compound; symmetry; system; theory; ionization potential [eV]
Hf₂SnS₆; C2/m; sheet, 2 layers thick; DFT (r2SCAN); 6.90
AuAlAsBr; Cc; (010) slab, 18.2 Å thin film; DFT (PBE); 5.27